Calculated properties

PBEsol run on Bi adatom on Rh(110) finished: minimum adatom–Rh distance in the ground-state adsorption geometry = 2.78 Å, adsorption height at the most stable site, measured from the clean surface's topmost atom = 1.53 Å, Bader charge at the preferred adsorption site = 0.39 e, adatom local spin magnetic moment, magnitude, by Hirshfeld analysis at the energetically most favorable site = 0.00 μB